spin-polarised G0W0 from r2SCAN predicts that Ni2Mn3O8 (No. 12) (start: r²SCAN) has a lowest empty d level relative to the conduction band minimum (G0W0 on top of r²SCAN) of 0.00 eV.